Q: What does PBEsol on HSE06 geometries give for Ag_i in gallium nitride (charge +2, spin 1/2, about Cs symmetry, nucleus: Ga with 4 N at 1.90 to 1.95 Å, 1.9 Å from the atom with the most spin) (remark: the isotropic part lacks core polarization)?
A: The isotropic hyperfine parameter a(⁶⁹Ga) is -56.6 MHz and the dipolar hyperfine coupling T(⁶⁹Ga) (A∥ = A_iso + 2T) is -0.89 MHz.

Q: What does PBEsol on HSE06 geometries give for Li_Ga–F_O in monoclinic gallium oxide (charge +1, spin 1, on the Ga site with 4 O at a mean 1.84 Å and the O site with 3 Ga at a mean 1.91 Å, about Cs symmetry, nucleus: Ga with 6 O at 1.93 to 2.07 Å, 2.01 Å from the atom with the most spin, mean of 2 alike) (remark: the isotropic part lacks core polarization)?
A: The isotropic hyperfine parameter a(⁶⁹Ga) is -29.2 MHz and the dipolar hyperfine coupling T(⁶⁹Ga) (A∥ = A_iso + 2T) is -0.27 MHz.